Q: What does SevenNet-l3i5 (machine-learned potential) give for Cd3 Cu3 S3 Se2 Te1 (Cm, monoclinic)?
A: The formation energy is -0.32 eV atom⁻¹.